r2SCAN with spin–orbit coupling run on ordered SrSe0.5S0.5 [P4/mmm], positive charge carriers (holes) finished: maximum PF/τ at 300 K = 6.5 ×10¹⁰ W/(m K² s), maximum PF/τ at 600 K = 23 ×10¹⁰ W/(m K² s), maximum PF/τ at 900 K = 47 ×10¹⁰ W/(m K² s)
r2SCAN run on ordered In1.5Ga0.5O3 [Ia-3], O 1s, reference: IrO2, in space group 136 finished: binding energy with respect to the top of the valence band = 528.02 eV, chemical shift of the core level = -1.98 eV, initial-state contribution to the binding energy shift = -3.35 eV, screening contribution to the core-level shift = 1.37 eV
r2SCAN run on Al(TeO3)F [P2_1/c] finished: wavenumber of the highest-lying longitudinal polar phonon = 836 cm^-1
r2SCAN run on SrAg2InF8 [P-1] (remark: has imaginary modes; may be too low, without LO-TO splitting) finished: largest phonon frequency in the Brillouin zone = 464 cm^-1
r2SCAN run on 2H delafossite copper gallium oxide finished: thermal-expansion term (dE_g/dT)_TE at 300 K = -0.09 meV/K, ΔEg from zero-point lattice expansion = -42 meV, band gap shift at 300 K due to zero-point and thermal lattice expansion = -54 meV
r2SCAN run on K3GeO3(NH2) [P-1] finished: largest phonon frequency in the Brillouin zone = 3365 cm^-1, frequency of the highest longitudinal optical (LO) mode at the Γ point = 3365 cm^-1, phonon band centre = 572 cm^-1, Debye temperature from the mean phonon frequency = 1096 K, largest frequency gap in the phonon band structure = 1594 cm^-1, zero-point energy (ZPE) = 106.3 meV/atom
HSE06 with spin–orbit coupling run on YCuOSe [P4/nmm], conduction electrons finished: Seebeck coefficient α for a doping density of 1e+18/cm³ at 300 K = -330 μV K⁻¹, Seebeck coefficient α for a doping density of 1e+19/cm³ at 300 K = -150 μV K⁻¹, Seebeck coefficient α for a doping density of 1e+20/cm³ at 300 K = -43 μV K⁻¹
r2SCAN run on AlB2 [P6/mmm] finished: most intense Raman peak = 987 cm^-1